Computed values

MgO (magnesium oxide), chromium substituting for magnesium, spin magnetic moments of 2 and 3 μB in charge states +2 and +1, respectively by r²SCAN (remark: from an extrapolated curve; such values missed their lab check) → Franck–Condon relaxation energy in charge state +2 after a vertical transition from charge state +1 1.05 eV, electron–phonon coupling strength (Huang–Rhys factor) in charge state +2, from the geometry of charge state +1 14
4H-silicon carbide, pair made of a carbon vacancy and sulfur substituting for carbon, hh configuration (hexagonal C site + hexagonal C site), total magnetic moment 1 μB for q = +1 and 0 μB for q = 0 by HSE06 (remark: such values missed their lab check) → Franck–Condon relaxation energy in charge state +1 after a vertical transition from charge state 0 0.51 eV, electron–phonon coupling strength (Huang–Rhys factor) in charge state +1, from the geometry of charge state 0 12, effective phonon energy ħΩ in charge state +1, along the +1/0 configuration coordinate 38 meV, Franck–Condon relaxation energy in charge state 0 after a vertical transition from charge state +1 0.54 eV, electron–phonon coupling strength (Huang–Rhys factor) in charge state 0, from the geometry of charge state +1 11, effective phonon energy ħΩ in charge state 0, along the +1/0 configuration coordinate 44 meV
α-Al2O3 (R-3c), Ta on Al's site, net spin 1 μB at charge -3 and 0 μB at charge -4, in a metastable form at charge -4 by DD-r2SCAN (remark: one charge is never the lowest (negative U); such values missed their lab check) → Franck–Condon relaxation energy in charge state -3 after a vertical transition from charge state -4 1.28 eV, electron–phonon coupling strength (Huang–Rhys factor) in charge state -3, from the geometry of charge state -4 25, effective phonon energy ħΩ in charge state -3, along the -3/-4 configuration coordinate 42 meV, Franck–Condon relaxation energy in charge state -4 after a vertical transition from charge state -3 1.22 eV, electron–phonon coupling strength (Huang–Rhys factor) in charge state -4, from the geometry of charge state -3 24, effective phonon energy ħΩ in charge state -4, along the -3/-4 configuration coordinate 41 meV
Si (silicon), pair made of an interstitial oxygen atom and a substitutional platinum dopant, spin magnetic moments of 1 and 0 μB in charge states +1 and 0, respectively by DD-r2SCAN (remark: such values missed their lab check) → Franck–Condon relaxation energy in charge state +1 after a vertical transition from charge state 0 0.10 eV, electron–phonon coupling strength (Huang–Rhys factor) in charge state +1, from the geometry of charge state 0 5.5, effective phonon energy ħΩ in charge state +1, along the +1/0 configuration coordinate 19 meV, Franck–Condon relaxation energy in charge state 0 after a vertical transition from charge state +1 0.12 eV, electron–phonon coupling strength (Huang–Rhys factor) in charge state 0, from the geometry of charge state +1 6.2, effective phonon energy ħΩ in charge state 0, along the +1/0 configuration coordinate 20 meV
rutile tin dioxide, rhenium substituting for tin, spin magnetic moments of 2 and 3 μB in charge states +1 and 0, respectively by DD-r2SCAN (remark: such values missed their lab check) → Franck–Condon relaxation energy in charge state +1 after a vertical transition from charge state 0 0.93 eV, electron–phonon coupling strength (Huang–Rhys factor) in charge state +1, from the geometry of charge state 0 15, effective phonon energy ħΩ in charge state +1, along the +1/0 configuration coordinate 58 meV, Franck–Condon relaxation energy in charge state 0 after a vertical transition from charge state +1 0.98 eV, electron–phonon coupling strength (Huang–Rhys factor) in charge state 0, from the geometry of charge state +1 16, effective phonon energy ħΩ in charge state 0, along the +1/0 configuration coordinate 57 meV
bixbyite indium oxide (Ia-3, No. 206), pair made of an interstitial hydrogen atom and molybdenum substituting for indium, on In bonded to 6 O at 2.19 Å on average, magnetization 1 μB per cell at charge +3 and 2 μB per cell at charge +2 by HSE06 (remark: the pair isn't bound at some charges; such values missed their lab check) → Franck–Condon relaxation energy in charge state +3 after a vertical transition from charge state +2 1.03 eV, electron–phonon coupling strength (Huang–Rhys factor) in charge state +3, from the geometry of charge state +2 22, effective phonon energy ħΩ in charge state +3, along the +3/+2 configuration coordinate 44 meV, effective phonon energy ħΩ in charge state +2, along the +3/+2 configuration coordinate 41 meV
ordered Hf0.5Zr0.5O2 (Pc, No. 7), pair made of an oxygen vacancy and magnesium substituting for hafnium, on the O sublattice with 2 Hf and 1 Zr neighbours, average bond length 2.11 Å, total magnetization 0 μB for q = 0 and 1 μB for q = -1 by r²SCAN (remark: such values missed their lab check) → Franck–Condon relaxation energy in charge state 0 after a vertical transition from charge state -1 1.08 eV, electron–phonon coupling strength (Huang–Rhys factor) in charge state 0, from the geometry of charge state -1 31, effective phonon energy ħΩ in charge state 0, along the 0/-1 configuration coordinate 29 meV, Franck–Condon relaxation energy in charge state -1 after a vertical transition from charge state 0 0.96 eV, electron–phonon coupling strength (Huang–Rhys factor) in charge state -1, from the geometry of charge state 0 27, effective phonon energy ħΩ in charge state -1, along the 0/-1 configuration coordinate 28 meV
baddeleyite-type hafnium oxide, pair made of an oxygen vacancy and strontium substituting for hafnium, on O bonded to 3 Hf at 2.08 Å on average, magnetization 1 μB per cell at charge -1 and 0 μB per cell at charge -2 by HISS (remark: such values missed their lab check) → Franck–Condon relaxation energy in charge state -1 after a vertical transition from charge state -2 1.08 eV, electron–phonon coupling strength (Huang–Rhys factor) in charge state -1, from the geometry of charge state -2 32, effective phonon energy ħΩ in charge state -1, along the -1/-2 configuration coordinate 28 meV, Franck–Condon relaxation energy in charge state -2 after a vertical transition from charge state -1 1.01 eV, electron–phonon coupling strength (Huang–Rhys factor) in charge state -2, from the geometry of charge state -1 31, effective phonon energy ħΩ in charge state -2, along the -1/-2 configuration coordinate 26 meV